DFT results

## interstitial O near the interface of monoclinic HfO2(001) on amorphous SiO2, 5.2 Å into the amorphous SiO2 from interface 2, bonded to 1 O + 2 Si at charge +1, bonded to 2 Si at charge -2
HISS results
remark: one site in one model; the same calculation in HSE06 missed its lab check
transition level above valence band of monoclinic HfO2 (+1/0): 0.35 eV